Computed values

Crystal; System; Method; Remark; Intrinsic atomic orbital charge on the central Cd [e]; Intrinsic atomic orbital charge on the leaving Te [e]; Cd-Br Wiberg bond order (forming bond)
fourth transition state in the aqueous oxidation of the Cd-Te bond of Cd(OH)(H2O)2-TeH (a cluster model of CdTe) by Br2; "3 further explicit waters, etchant at 1 mol/L, multistep oxidation; at this point: Cd-Br forms and Cd-Te breaks"; ωB97M-V/SMD//B3LYP-D4; the vibrations don't confirm a saddle; 1.52; 0.30; 0.21